DFT-LDA predicts that ZrNi2Si2 (I4/mmm) has an electronic DOS in a window of about ±0.2 eV centered on the Fermi energy of 0.566 states/eV per atom.
DFT (PBE) predicts that NiCu2Pt (F-43m, No. 216) has an electronic DOS in a window of about ±0.2 eV centered on the Fermi energy of 0.997 states/eV per atom, a mean Fermi velocity ⟨vF⟩ of 2.157 10⁵ m/s, a near-EF spin polarization of -37.41 % and a highest spin magnetic moment among all atomic sites of 0.301 μB.
DFT (PBEsol) predicts that CuAl (Pmmn, No. 59) has an electronic DOS in a window of about ±0.2 eV centered on the Fermi energy of 0.253 states/eV per atom, a mean Fermi velocity ⟨vF⟩ of 7.918 10⁵ m/s and a free-carrier plasma energy averaged over all directions of 6.708 eV.
WC predicts that LaRh2B2C (I4/mmm) (on the lattice of LaNi2B2C) has an electronic DOS in a window of about ±0.2 eV centered on the Fermi energy of 0.345 states/eV per atom.